{"compound": "Cd6S3SeTe2", "space_group": "P3m1", "method": "DFT-PBEsol", "volume [Å³/atom]": 28.2}